First-principles data

[r2SCAN+rVV10] monoclinic Nb2VS6 in C2/m: Nb 4d PDOS per atom integrated over occupied states = 3.9, V 3d PDOS per atom integrated over occupied states = 3.8, normalized first moment of the occupied V 3d projected density of states about EF = -2.12 eV, S 3p PDOS per atom integrated over occupied states = 4.4, normalized first moment of the occupied S 3p projected density of states about EF = -3.37 eV
[DFT (r2SCAN)] monoclinic KSO2Cl in P21: K 3p PDOS per atom integrated over occupied states = 6.0, centre of gravity of the occupied K 3p states with respect to the top of the valence band = -11.22 eV, S 3p PDOS per atom integrated over occupied states = 2.3, centre of gravity of the occupied S 3p states with respect to the top of the valence band = -5.15 eV, Cl 3p PDOS per atom integrated over occupied states = 5.6, centre of gravity of the occupied Cl 3p states with respect to the top of the valence band = -0.88 eV